Relaxed structures from a DFT study of MoCl5 adsorbed on aminated monoclinic HfO2(001), with 3.8 bridging NH2 and 3.8 bridging OH per nm²

They can include metastable forms and reference structures, such as a clean host or a free molecule. Learned potentials proposed many of the starting structures, and made any amorphous part.

A slab (Cl5H24Hf32MoN8O64, net moment 1 μB), relaxed in r2SCAN+rVV10 with the first 40 atoms held:
134
Lattice="10.179 0 0 0 10.3684 0 0 0 33" pbc="T T F"
H 4.284 1.05 5.001
H 9.373 1.047 5
H 4.287 6.232 5
H 9.374 6.232 5.001
H 3.098 2.048 5.49
H 8.188 2.046 5.488
H 3.101 7.231 5.486
H 8.187 7.23 5.488
N 3.767 1.36 5.815
N 8.857 1.359 5.814
N 3.769 6.543 5.813
N 8.856 6.543 5.814
O 4.429 3.962 6.258
O 9.518 3.962 6.258
O 4.428 9.146 6.258
O 9.518 9.146 6.258
H 0.518 0.019 6.366
H 5.608 0.019 6.365
H 0.519 5.203 6.365
H 5.607 5.203 6.369
O 1.145 0.739 6.639
O 6.234 0.739 6.64
O 1.146 5.925 6.638
O 6.234 5.923 6.642
Hf 2.993 4.974 7.156
Hf 8.082 4.974 7.157
Hf 2.992 10.159 7.157
Hf 8.082 10.158 7.157
Hf 5.071 2.413 7.383
Hf 10.161 2.412 7.382
Hf 5.071 7.597 7.383
Hf 10.16 7.596 7.383
O 1.775 3.385 7.637
O 6.864 3.384 7.637
O 1.775 8.568 7.637
O 6.864 8.569 7.637
O 3.574 1.24 8.471
O 8.664 1.239 8.471
O 3.574 6.424 8.47
O 8.663 6.423 8.471
O 4.04 3.895 8.776
O 9.129 3.899 8.778
O 4.039 9.081 8.768
O 9.127 9.078 8.773
O 0.782 1.693 9.327
O 5.872 1.691 9.32
O 0.778 6.877 9.331
O 5.876 6.871 9.327
Hf 2.465 7.959 9.649
Hf 2.461 2.782 9.661
Hf 7.55 2.781 9.654
Hf 7.556 7.956 9.659
Hf 4.691 0.228 10.101
Hf 9.787 0.222 10.104
Hf 4.708 5.401 10.111
Hf 9.793 5.407 10.121
O 1.328 4.312 10.367
O 6.415 4.297 10.383
O 1.317 9.48 10.361
O 6.407 9.484 10.353
O 3.125 1.336 11.045
O 8.218 1.34 11.035
O 3.132 6.516 11.046
O 8.21 6.518 11.084
O 3.634 3.844 11.339
O 8.717 3.853 11.337
O 3.616 9.026 11.315
O 8.708 9.022 11.331
O 0.336 0.865 11.999
O 5.436 0.878 11.989
O 0.344 6.05 12.025
O 5.44 6.052 12.008
Hf 7.146 10.144 12.235
Hf 2.075 4.949 12.29
Hf 7.15 4.947 12.301
Hf 2.051 10.132 12.259
Hf 4.293 2.401 12.728
Hf 9.398 2.421 12.699
Hf 4.258 7.565 12.694
Hf 9.363 7.564 12.74
O 0.942 3.425 12.986
O 6.014 3.44 13.028
O 0.85 8.678 13.04
O 5.965 8.664 13.012
O 2.717 1.27 13.601
O 7.828 1.27 13.584
O 2.705 6.47 13.614
O 7.746 6.445 13.721
O 8.324 3.942 13.929
O 3.222 3.95 13.933
O 3.168 9.114 13.88
O 8.238 9.121 13.902
O 4.994 1.75 14.714
O 10.069 1.785 14.71
O 4.966 6.995 14.662
O 9.998 7.016 14.71
Hf 6.685 7.99 14.909
Hf 1.713 2.743 14.964
Hf 6.793 2.713 14.955
Hf 1.647 7.934 14.983
Hf 3.735 0.187 15.22
Hf 8.872 0.225 15.159
Hf 3.749 5.434 15.329
Hf 8.861 5.395 15.329
O 0.511 4.427 15.53
O 5.6 4.322 15.597
O 5.625 9.633 15.658
O 0.472 9.618 15.762
H 1.117 5.151 15.88
H 6.242 10.341 15.989
O 7.454 1.149 16.121
O 2.303 1.195 16.119
O 2.171 6.362 16.074
H 1.114 10.322 16.052
O 7.295 6.482 16.309
H 5.975 4.792 16.354
N 2.967 8.965 16.524
N 2.899 3.804 16.569
N 8.014 3.761 16.55
N 8.028 8.866 16.691
H 8.743 3.11 16.829
H 9 8.584 16.837
H 3.561 3.136 16.946
H 3.639 8.276 16.861
H 7.836 9.637 17.328
H 7.556 3.998 17.428
H 2.37 4.148 17.365
H 2.465 9.264 17.354
Cl 4.757 6.29 17.674
Cl 9.643 6.296 17.691
Mo 7.3 7.205 18.108
Cl 5.859 8.863 18.835
Cl 7.107 5.394 19.497
Cl 8.688 8.327 19.642

A slab (Cl5H24Hf32MoN8O64, net moment 1 μB), relaxed in r2SCAN+rVV10 with the first 40 atoms held:
134
Lattice="10.179 0 0 0 10.3684 0 0 0 33" pbc="T T F"
H 4.284 1.05 5.001
H 9.373 1.047 5
H 4.287 6.232 5
H 9.374 6.232 5.001
H 3.098 2.048 5.49
H 8.188 2.046 5.488
H 3.101 7.231 5.486
H 8.187 7.23 5.488
N 3.767 1.36 5.815
N 8.857 1.359 5.814
N 3.769 6.543 5.813
N 8.856 6.543 5.814
O 4.429 3.962 6.258
O 9.518 3.962 6.258
O 4.428 9.146 6.258
O 9.518 9.146 6.258
H 0.518 0.019 6.366
H 5.608 0.019 6.365
H 0.519 5.203 6.365
H 5.607 5.203 6.369
O 1.145 0.739 6.639
O 6.234 0.739 6.64
O 1.146 5.925 6.638
O 6.234 5.923 6.642
Hf 2.993 4.974 7.156
Hf 8.082 4.974 7.157
Hf 2.992 10.159 7.157
Hf 8.082 10.158 7.157
Hf 5.071 2.413 7.383
Hf 10.161 2.412 7.382
Hf 5.071 7.597 7.383
Hf 10.16 7.596 7.383
O 1.775 3.385 7.637
O 6.864 3.384 7.637
O 1.775 8.568 7.637
O 6.864 8.569 7.637
O 3.574 1.24 8.471
O 8.664 1.239 8.471
O 3.574 6.424 8.47
O 8.663 6.423 8.471
O 4.038 3.895 8.763
O 9.129 3.893 8.767
O 4.037 9.087 8.778
O 9.131 9.08 8.777
O 0.793 1.673 9.321
O 5.861 1.701 9.343
O 0.787 6.866 9.31
O 5.867 6.888 9.335
Hf 2.47 2.769 9.655
Hf 7.555 2.775 9.652
Hf 2.459 7.963 9.653
Hf 7.551 7.969 9.663
Hf 4.702 0.22 10.126
Hf 9.797 0.218 10.117
Hf 4.701 5.4 10.098
Hf 9.778 5.412 10.097
O 6.42 4.312 10.347
O 1.305 4.281 10.358
O 1.314 9.468 10.402
O 6.421 9.508 10.357
O 3.13 6.516 11.022
O 8.21 6.516 11.045
O 3.113 1.331 11.102
O 8.22 1.33 11.052
O 3.623 3.824 11.297
O 8.71 3.836 11.319
O 3.621 9.028 11.328
O 8.719 9.029 11.341
O 5.414 0.839 12.045
O 0.362 0.896 12.008
O 5.407 6.021 12.017
O 0.36 6.088 11.962
Hf 2.065 4.968 12.214
Hf 7.137 4.943 12.258
Hf 2.063 10.137 12.304
Hf 7.16 10.132 12.289
Hf 4.27 2.386 12.744
Hf 9.341 2.38 12.708
Hf 4.314 7.607 12.701
Hf 9.375 7.572 12.726
O 5.965 3.438 12.996
O 6.051 8.584 12.96
O 0.838 3.523 13.057
O 0.886 8.677 13.064
O 7.802 1.272 13.62
O 7.794 6.449 13.599
O 2.73 6.476 13.557
O 2.637 1.274 13.782
O 3.154 3.955 13.805
O 8.257 3.924 13.882
O 8.306 9.131 13.941
O 3.236 9.164 13.898
O 10.057 1.772 14.718
O 10.091 6.886 14.66
O 4.965 7.023 14.734
O 4.896 1.857 14.755
Hf 1.588 2.833 14.9
Hf 1.702 7.877 14.926
Hf 6.746 2.751 14.974
Hf 6.788 7.931 14.961
Hf 3.772 5.38 15.146
Hf 8.831 5.366 15.222
Hf 3.759 0.216 15.346
Hf 8.838 0.208 15.33
O 5.608 9.682 15.458
O 5.637 4.484 15.629
O 0.513 4.428 15.732
O 0.441 9.398 15.734
H 6.22 0.038 15.809
H 1.159 5.15 16.009
H 6.255 5.194 15.951
O 7.279 1.177 16.08
O 2.302 6.303 16.073
O 7.428 6.409 16.124
N 3.068 3.718 16.356
H 3.88 8.189 16.361
N 3.088 8.825 16.415
O 2.043 1.217 16.479
N 8.035 3.787 16.53
H 3.825 3.082 16.589
N 7.925 9.006 16.601
H 0.608 9.426 16.694
H 8.714 3.124 16.893
H 8.524 8.312 17.032
H 2.648 3.98 17.241
H 7.51 4.103 17.339
H 2.808 8.799 17.388
H 7.361 9.394 17.35
Cl 4.322 0.967 17.89
Cl 9.59 1.186 17.919
Mo 1.776 1.16 18.3
Cl 1.244 9.281 18.808
Cl 1.362 3.346 18.934
Cl 2.648 1.047 20.456

A slab (Cl5H24Hf32MoN8O64, net moment 1 μB), relaxed in r2SCAN+rVV10 with the first 40 atoms held:
134
Lattice="10.179 0 0 0 10.3684 0 0 0 33" pbc="T T F"
H 4.284 1.05 5.001
H 9.373 1.047 5
H 4.287 6.232 5
H 9.374 6.232 5.001
H 3.098 2.048 5.49
H 8.188 2.046 5.488
H 3.101 7.231 5.486
H 8.187 7.23 5.488
N 3.767 1.36 5.815
N 8.857 1.359 5.814
N 3.769 6.543 5.813
N 8.856 6.543 5.814
O 4.429 3.962 6.258
O 9.518 3.962 6.258
O 4.428 9.146 6.258
O 9.518 9.146 6.258
H 0.518 0.019 6.366
H 5.608 0.019 6.365
H 0.519 5.203 6.365
H 5.607 5.203 6.369
O 1.145 0.739 6.639
O 6.234 0.739 6.64
O 1.146 5.925 6.638
O 6.234 5.923 6.642
Hf 2.993 4.974 7.156
Hf 8.082 4.974 7.157
Hf 2.992 10.159 7.157
Hf 8.082 10.158 7.157
Hf 5.071 2.413 7.383
Hf 10.161 2.412 7.382
Hf 5.071 7.597 7.383
Hf 10.16 7.596 7.383
O 1.775 3.385 7.637
O 6.864 3.384 7.637
O 1.775 8.568 7.637
O 6.864 8.569 7.637
O 3.574 1.24 8.471
O 8.664 1.239 8.471
O 3.574 6.424 8.47
O 8.663 6.423 8.471
O 4.033 3.897 8.789
O 9.133 3.898 8.771
O 4.039 9.081 8.771
O 9.128 9.078 8.772
O 0.781 1.693 9.327
O 5.873 1.693 9.324
O 0.784 6.874 9.328
O 5.868 6.876 9.331
Hf 2.457 2.78 9.667
Hf 7.551 2.782 9.65
Hf 2.466 7.96 9.655
Hf 7.554 7.957 9.656
Hf 4.696 0.228 10.104
Hf 9.787 0.219 10.104
Hf 4.696 5.41 10.118
Hf 9.8 5.403 10.111
O 1.335 4.307 10.384
O 6.41 4.307 10.361
O 1.321 9.484 10.361
O 6.409 9.487 10.36
O 3.128 1.341 11.045
O 8.217 1.337 11.039
O 8.231 6.518 11.044
O 3.124 6.521 11.058
O 8.715 3.842 11.317
O 3.625 9.03 11.323
O 8.713 9.025 11.329
O 3.626 3.856 11.388
O 0.339 0.862 12.002
O 5.423 0.87 12.005
O 0.351 6.044 12.024
O 5.437 6.059 12.011
Hf 7.147 4.947 12.268
Hf 2.069 4.957 12.312
Hf 2.059 10.137 12.26
Hf 7.138 10.125 12.262
Hf 4.301 2.398 12.743
Hf 9.355 2.39 12.687
Hf 4.291 7.594 12.71
Hf 9.376 7.576 12.716
O 0.909 3.436 13.008
O 6.002 3.445 13.005
O 0.897 8.649 13.027
O 5.988 8.651 13.026
O 2.7 1.284 13.602
O 7.796 1.26 13.596
O 7.805 6.448 13.603
O 2.744 6.469 13.641
O 8.299 3.922 13.883
O 3.192 9.14 13.897
O 8.276 9.103 13.903
O 3.176 3.961 14.053
O 4.978 1.794 14.726
O 10.037 1.793 14.699
O 4.966 7.022 14.719
O 10.066 6.984 14.731
Hf 1.612 2.717 14.936
Hf 6.784 2.744 14.976
Hf 6.787 7.94 14.996
Hf 1.669 7.956 14.972
Hf 3.741 0.224 15.235
Hf 8.826 0.192 15.225
Hf 8.864 5.375 15.22
Hf 3.822 5.482 15.313
O 5.686 4.473 15.552
O 0.567 4.409 15.7
O 0.508 9.632 15.681
O 5.6 9.624 15.683
H 1.187 5.136 15.994
H 6.273 5.141 15.983
H 1.127 10.35 15.984
H 6.212 10.336 16.003
O 2.261 1.232 16.101
O 7.417 1.219 16.13
O 2.246 6.388 16.136
O 7.47 6.423 16.119
N 8.083 3.816 16.548
N 2.946 9.015 16.552
N 8.056 9.01 16.569
H 8.732 3.118 16.893
H 8.703 8.308 16.908
H 3.634 8.362 16.914
Cl 3.235 3.67 17.128
H 7.535 4.103 17.355
H 2.428 9.347 17.359
H 7.529 9.329 17.374
Cl 4.841 6.475 17.811
H 2.17 6.377 18.02
N 2.233 5.899 18.928
Cl 5.66 3.499 19.197
H 1.33 5.543 19.22
Mo 3.836 4.949 19.392
Cl 2.492 3.475 20.5
Cl 4.678 6.021 21.175
